Calculations on Au2CaMg (#123) with PET-MAD-S 1.6 (machine-learned potential) yield a lowest optical phonon frequency at Γ (imaginary shown as negative) of 56.13 cm-1.
Calculations on ErCoAg (Imma) with GGA-PBEsol yield an atomic volume of 17.3 A^3/atom.